Calculations on Ti on Si's site next to interstitial N in 4H-SiC (space group P63mc) (4H polytype, charge +2, spin 1/2, on the quasi-cubic site of Si, about Cs symmetry, nucleus: Ti with 5 C at 1.96 to 2.79 Å, 1 N at 2.15 Å and 2 Si at 2.64 Å, part of the defect, 2.15 Å from the atom with the most spin) with PBEsol on HSE06 geometries yield a net spin on the atom (in its Voronoi cell) of 0.008 electrons.

Calculations on La on Hf's site next to Zr on Hf's site in monoclinic HfO2 (space group P21/c) (charge 0, spin 1/2, about C1 symmetry, nucleus: Hf with 7 O at 2.00 to 2.29 Å, 2.1 Å from the atom with the most spin) with hybrid DFT (HSE06) yield a net spin on the atom (in its Voronoi cell) of -0.013 electrons, a net s spin on the atom (in its PAW sphere) of -0.001 electrons and a net d spin on the atom (in its PAW sphere) of -0.013 electrons.